Simulation summary

| Compound | Symmetry | Case | Method | net magnetic moment μ [μ_B/atom] |
|---|---|---|---|---|
| ordered SnMo₀.₅W₀.₅O₄ | Imm2, orthorhombic | periodic 1/1 multilayer | BEEF-vdW | 0.33 |
| U₂SbAsSe₂ | P-4m2, tetragonal | periodic 1/1 multilayer | BEEF-vdW | 0.88 |